Simulation summary

Task: estimate the HSE06 result for Rb₃CeTb₂S₆ in C2/m (remark: 4f levels left out).
Answer: theoretical Eg^dir 2.92 eV

Task: estimate the HSE06 result for Cs₂Ag₂PuSe₄ in C2/m.
Answer: theoretical Eg^dir 0.97 eV